Computed values

When B on Ga's site next to interstitial N in wurtzite GaN (space group P63mc) (charge +2, Cs symmetry, local vibrational mode: the 10th highest of 11, in a phonon gap) is calculated with r²SCAN (remark: its lab check passed, but had no case like this), the harmonic frequency ω is 415 cm-1, the harmonic vibrational frequency with the defect's ¹¹B replaced by ¹⁰B is 419 cm-1 and the mode wavenumber in the harmonic approximation (one N 1.46 Å from the defect's B labelled as ¹⁵N rather than ¹⁴N) is 407 cm-1.
We ran optB88-vdW on rev-vdW-DF2 geometries on an ordered monolayer of the carboxylic acid C19H38O2 (R-COOH → RCOO* + ½ H2, R = octadecyl) on clean ZrN(100) surface (packing density 3.82 molecules/nm², 2 per supercell) (remark: this kind of calculation missed its lab check; such changes were mostly too negative; noisy by about 0.05 eV) and found that its work function shift relative to the uncoated surface is 0.20 eV.
When Ru(acac)2(CO)2* ⟶ Ru(acac)2(CO)* + CO* over Ru(0001) at a precoverage of 5.0 O nm⁻² (1.59 nm² cell, acac: acetylacetonate) is calculated with optB88-vdW//rev-vdW-DF2 (remark: the same calculation in rev-vdW-DF2 missed its lab check on clean surfaces' barriers), the activation energy from the adsorbed reactant is 0.25 eV and the change in transition-state energy from the clean surface, with both energies relative to the gas is 0.48 eV.
When the band of the skeletal bend at N bonded to two C and Hf (mixed with the skeletal bend at Hf bonded to Ge and three N; the higher in wavenumber of 2 such; one mode per cell) at the reacting site after the step Ge-H* + Hf(NEtMe)4 → Ge-Hf(NEtMe)3* + HNEtMe on Ge(100)-(2×1):H with one H bonded to each Ge of every dimer (supercell cross-section 1.3 nm²) is calculated with r2SCAN+rVV10 (remark: the product may have lower forms), the harmonic frequency ω is 429 cm-1 and the harmonic frequency of the deuterated isotopologue (D replacing H) is 379 cm-1.
We ran rev-vdW-DF2 on AlH(CH3) adsorbed on Al/Ni-terminated NiAl(110) precovered with 3.7 (Cp) per nm² (1.64 nm² cell) and found that its nearest surface Ni distance from adsorbate Al is 2.32 Å, its shortest bond from adsorbate Al to surface Al is 2.62 Å, its nearest surface Al distance from adsorbate H is 1.77 Å, its internal Al-C bond length of the adsorbate is 1.98 Å, its internal C-H bond length of the adsorbate is 1.10 Å and its internal Al-H bond length of the adsorbate is 1.75 Å.
We ran HSE06 ΔSCF on r2SCAN+rVV10 geometries on an O atom (in C5HF6O2; bonded to C; accepting 2 H bonds from O) of reacted hexafluoroacetylacetone (enol) (split into C5HF6O2 (on Hf) and H (on O)) on hydroxylated monoclinic HfO2(001), with 7.6 bridging OH per nm² (coverage 0.95 per nm²) (remark: its lab check passed, but had no case like this; other products may be lower) and found that its O 1s binding energy (referenced to the vacuum level of the adsorbate-free surface, calibrated to one measured line) is 536.89 eV and its O 1s chemical shift referenced to the substrate's own O 1s line is 1.58 eV.
We ran r²SCAN on an O atom (bonded to 2 In and 2 Zn; 2.87 Å from the defect) at interstitial H (charge +1; as a hydroxyl; nearest metals Zn at 2.4 Å, Ga at 2.4 Å, In at 2.4 Å, In at 2.5 Å and Zn at 2.6 Å) in a-InGaZnO (In:Ga:Zn = 5:1:3) (remark: such values missed their lab check; a learned potential made the glass) and found that its C_Q (e²qQ/h) of ¹⁷O is -0.91 MHz and its EFG asymmetry parameter η is 0.35.
We ran CCSD(T)//ωB97X-D3(BJ) on the gas-phase dissociative ionization e⁻ + SbMe2(NEt2) → SbMe(NEt2) + CH3⁺ + 2 e⁻ (remark: not checked against measurements) and found that its E_th (thermochemical, 0 K) is 12.23 eV.
When MoO2I2* + B* → MoO2I* + BI* over Mo(110) at an B precoverage of 23.2 per nm² (cell cross-section 1.12 nm^2) is calculated with rev-vdW-DF2 (remark: this method missed its lab check on clean surfaces' barriers; the path may rise further; only an estimate, as no saddle converged), the E_a relative to separately adsorbed reactants is 0.72 eV.
We ran harmonic transition-state theory on rev-vdW-DF2 on the SiH2I2* → SiHI2* + H* reaction on PF3-precovered (3.1 PF3/nm²) RuSi(110) of CsCl type with Ru/Si termination (cell cross-section 0.97 nm^2) (remark: this method missed its lab check on clean surfaces' barriers; it may split as it lands) and found that its base-10 logarithm of the forward reaction rate constant in s⁻¹ at 200 °C is 12.6, its base-10 logarithm of the forward reaction rate constant in s⁻¹ at 300 °C is 12.7 and its base-10 logarithm of the forward reaction rate constant in s⁻¹ at 400 °C is 12.8.
We ran HSE06-D3(BJ)//r2SCAN+rVV10 on the reaction O-SiH2I* + OH → O-SiHI* + H2O (hydrogen abstraction by a radical; following O-H* + SiH2I2 → O-SiH2I* + HI; the grafted Si is bonded to one O of the surface) on α-cristobalite SiO2(101) with 4.9 single silanols per nm² (1.63 nm² cell) and found that its calculated thin-slab band gap including surface states before the reaction is 6.28 eV, its slab HOMO energy vs. vacuum before reaction is -7.59 eV, its lowest unoccupied energy level of the starting slab with respect to vacuum is -1.31 eV, its calculated thin-slab band gap including surface states after the reaction and removal of any gaseous product is 2.78 eV, its highest occupied level of the slab relative to the vacuum level after the reaction and removal of any gaseous product is -6.13 eV and its post-reaction slab LUMO (vs. vacuum, any volatile product removed) is -3.34 eV.
We ran rev-vdW-DF2 on an ordered monolayer of the phosphonic acid C18H39O3P (R-PO(OH)2 → RPO3H* + H*, R = octadecyl, H* on a surface anion) on clean RuO2(110) surface (packing density 2.55 molecules/nm², 1 per supercell) (remark: not checked against measurements; r2SCAN+rVV10's magnetism here may be an artefact; without spin, though the layer may be magnetic) and found that its per-molecule reaction energy ΔE_r (from the uncoated surface and gaseous reactant, ΔE_r < 0 favorable) is -4.95 eV and its energy change per unit area on reaction of the gas with the uncoated surface (negative if energy is released) is -12.6 eV/nm².
We ran r²SCAN on an O atom (bonded to 1 Ga and 3 Zn; to 1 Ga and 2 Zn without the defect; 3.73 Å from the defect) at interstitial H (charge +1; as a hydroxyl; nearest metals Zn at 2.4 Å, Zn at 2.4 Å, Zn at 2.4 Å, Ga at 2.6 Å and Zn at 2.8 Å) in amorphous oxide of Ga and Zn in the atomic ratio 1:2 (remark: such values missed their lab check; a learned potential made the glass; includes a lasting rearrangement of the glass) and found that its C_Q (e²qQ/h) of ¹⁷O is -2.28 MHz and its EFG asymmetry parameter η is 0.51.
We ran ωB97M-V/SMD//B3LYP-D4 with 12 explicit outer waters on [Sn(NO3)(OH)(H2O)] (solvent: water) (roughly pyramidal, with the ion at the apex, singlet, ligand bound by 2 O; ligand, in any protonation state: nitrate) (remark: a species may have a lower form) and found that its total IAO charge of the explicit outer hydration shell is 0.05 e.
When the substitutional Al-Co pair (both on Cu sites) in Cu (space group Fm-3m) (cell with 108 lattice sites, actual separation 4.38 Å, nominal site separation 4.37 Å, 2 mutual host neighbours) is calculated with r²SCAN, the relaxation volume difference ΔΩ_rel (pair minus sum of isolated defects) is -0.1 Å³, the largest displacement among the host lattice atoms is 0.02 Å, the QTAIM atomic charge q(Al) is 1.76 e, the shortest aluminum-copper distance is 2.54 Å, the off-center displacement of Al is 0.00 Å and the QTAIM atomic charge q(Co) is 0.19 e.
We ran r2SCAN+rVV10 on rev-vdW-DF2 geometries on an ordered monolayer of the amine C8H19N (R-NH2 → RNH2*, R = octyl) on clean Pd(111) (packing density 5.09 molecules/nm², 1 per supercell) (remark: this kind of calculation missed its lab check; r2SCAN+rVV10's magnetism here may be an artefact; such changes were mostly too negative) and found that its work function shift relative to the uncoated surface is -3.25 eV.
When an isolated slab with 6 metal-atom layers built from bulk P21/c Hf0.5Zr0.5O2 in the (001) orientation (planes alternating Hf and Zr, 2×1 in-plane supercell, unpassivated, 1 Ba substituting Hf plus 1 O vacancy per 53 Å² surface cell, dopants in the second cation layer from the lower-vacuum-level face of the undoped film) is calculated with r2SCAN+rVV10 (remark: not checked against measurements), the avg. effective CN of Ba is 7.6, the average bond length d_avg at the Ba site is 2.653 Å, the average q_Bader(Ba) is 1.56 e, the distance from the O vacancy to the nearest Ba atom is 1.50 Å and the average bond vector change in regions remote from the dopants is 0.03 Å.
When the reaction SiF3-OTi(OH)3 + H3PO4 (aqueous Si–O cleavage, Ti silicate cluster model) (3 additional explicit H₂O, etchant at 1 mol L⁻¹, associative reaction path) is calculated with LC-ωPBE-D3(BJ)/SMD//B3LYP-D4 (remark: this method missed its lab check; the vibrations don't confirm a saddle; the metal has fewer neighbors than in many solids, so may react far more easily than its film; the metal may hold too few waters; forms with a further bridge, which can be much lower, were left out), the Gibbs free energy of activation ΔG‡ at 25 °C for the greatest climb from the reactants or any previously reached minimum is 52.2 kJ mol⁻¹ and the log10 of the per-bond transition state theory rate in s⁻¹ at 25 °C in 1 M etchant is 3.7.
We ran r2SCAN on HSE06 geometries on a magnesium–fluorine defect pair (Mg_Ti–F_O) in anatase (TiO2) (charge 0, spin 1/2, about C2v symmetry, nucleus: O with 2 Ti at 2.07 Å and 1 Mg at 2.17 Å, with the most spin) (remark: this charge is never the stable one) and found that its nuclear quadrupole coupling constant of ¹⁷O is -13.8 MHz and its integrated spin magnetization in the atom's Voronoi volume is 0.841 electrons.
We ran r2SCAN+rVV10//rev-vdW-DF2 on the elementary step RuO3* → RuO2* + O* at the Al/Ru-terminated (110) surface of RuAl (remark: this method puts whole depositions too far uphill; the slab's lower magnetic state isn't used) and found that its ΔE_rxn (species adsorbed separately) is -0.92 eV.
We ran RPBE//rev-vdW-DF2 on the step SiH2Cl2* → SiHCl2* + H* on Cp-precovered CoSi(100) (Co/Si termination, 1.9 Cp nm⁻²) (cell cross-section 1.56 nm^2) (remark: not checked against measurements) and found that its ΔE_rxn (species adsorbed separately) is 0.08 eV.
When a vacancy–aluminum defect pair (v_O–Al_Zr) in baddeleyite (ZrO2) (charge +2, spin 1/2, on the O site with 3 Zr at a mean 2.09 Å, about C1 symmetry, nucleus: O with 1 Al at 1.85 Å and 2 Zr at 2.09 to 2.20 Å, 2.38 Å from the atom with the most spin) is calculated with DD-PBE0 on HSE06 geometries, the ¹⁷O A_iso is -33.4 MHz, the ¹⁷O anisotropic HFCC A_aniso (A∥ = A_iso + 2A_aniso) is -21.0 MHz, the nuclear quadrupole coupling constant of ¹⁷O is -2.60 MHz and the integrated spin magnetization in the atom's Voronoi volume is 0.125 electrons.
We ran transition-state theory on r2SCAN+rVV10 on the reaction Si3H8(g) → SiH(SiH3)2* + H* (dissociative adsorption) at two neighbouring atoms of a step's edge (bare Si and bare Si) on otherwise H-passivated Si(001)-2×1 surface with non-rebonded SB steps (periodic surface cell, 4.73 nm²) (remark: this method missed its lab check on barriers; a spin crossing wasn't calculated; its electronic state is in doubt) and found that its log10[k(800 °C)/s⁻¹], starting from the adsorbed state is 11.3 and its log10[k(1000 °C)/s⁻¹], starting from the adsorbed state is 11.6.
When aqueous H2PO4⁻ scission of the Si-O bond of Si(OH)2-O within the cyclic cluster Si(OH)2O(SiH2O)3, a SiO2 model (explicit solvation by 3 further H2O, 1 mol dm⁻³ etchant, associative mechanism as an alternative to the lowest route found) is calculated with r2SCAN-D4/SMD//B3LYP-D4 (remark: this method missed its lab check), the Gibbs free energy of activation ΔG‡ at 25 °C for the greatest climb from the reactants or any previously reached minimum is 64.3 kJ mol⁻¹.